crystal & space group & functional & result \\
\hline
La2Ru2Ga2C & C2/m & DFT-r2SCAN & mean Bader charge (La) 1.56 e; mean Bader charge (Ru) -0.61 e; mean Bader charge (Ga) -0.40 e; mean Bader charge (C) -1.10 e \\
BaCaHgCl6 & P-31c & r2SCAN+rVV10 & mean Bader charge (Ba) 1.65 e; mean Bader charge (Ca) 1.60 e; mean Bader charge (Hg) 0.98 e; mean Bader charge (Cl) -0.71 e \\
Ga₅NpPt & No. 123 & DFT-r2SCAN & mean Bader charge (Np) 1.17 e; mean Bader charge (Pt) -1.43 e; mean Bader charge (Ga) 0.05 e \\
AlLa₉Sn₂ & No. 123 & DFT-r2SCAN & mean Bader charge (La) 0.59 e; mean Bader charge (Al) -1.67 e; mean Bader charge (Sn) -1.83 e \\
CrSeTe & No. 11 & r2SCAN+rVV10 & mean Bader charge (Cr) 1.08 e; mean Bader charge (Te) -0.37 e; mean Bader charge (Se) -0.70 e \\
C₁₀H₁₀N₆O & No. 15 & r2SCAN+rVV10 & mean Bader charge (C) 0.49 e; mean Bader charge (H) 0.24 e; mean Bader charge (O) -1.27 e; mean Bader charge (N) -0.99 e \\
frolovite (B₂CaH₈O₈) & - & r2SCAN+rVV10 & mean Bader charge (Ca) 1.67 e; mean Bader charge (H) 0.62 e; mean Bader charge (B) 2.43 e; mean Bader charge (O) -1.43 e \\
K2CrF6 & P63mc & r2SCAN+U & mean Bader charge (K) 0.91 e; mean Bader charge (Cr) 2.31 e; mean Bader charge (F) -0.69 e \\